DFT results

r²SCAN predicts that B incorporated on the Si sublattice where Si-terminated CoSi2(111) meets β-Si3N4(0001) in a coincidence lattice (most stable site, solute coverage 1 atom per 0.49 nm², 4:1 coincidence cell, 0° rotation, Si3N4 strained -1.2% and -1.2%) (remark: an idealized interface, with no sites tried inside the Si3N4) has a solute-to-nearest-Co distance for the B solute of 2.02 Å, a solute-to-nearest-Si distance for the B solute of 2.16 Å, a Bader charge of the B solute of -0.54 e and a boron solute atomic volume from Voronoi analysis of 10.1 Å3.